DFT results

SiMe3(NMe2) adsorbed on Si0.5Ge0.5(100)-(2×1), with one H on each dimer atom (molecular adsorbate, areal density 0.82 nm⁻²) was studied in r2SCAN+rVV10 (remark: one random arrangement of the alloy), where its shortest nonbonded N···H distance between adsorbate N and surface H equals 2.23 Å.

Within r2SCAN+rVV10, NH3 adsorbed on β-Si3N4(0001) carrying 6.0 F atoms and 6.0 NH groups per square nanometre (molecular adsorbate, areal density 0.67 nm⁻²) is found to have a shortest nonbonded N···H distance between adsorbate N and surface H of 2.48 Å and a largest change in N-H bond length on adsorption of 0.001 Å.

Within r2SCAN+rVV10, NEt3 adsorbed on amorphous SiO2 with 4.1 Si-CH3 per nm² (molecular adsorbate, areal density 0.69 nm⁻²) (remark: one small patch, and a learned potential made the glass) is found to have a shortest nonbonded N···H distance between adsorbate N and surface H of 2.29 Å and a largest change in C-H bond length on adsorption of -0.012 Å.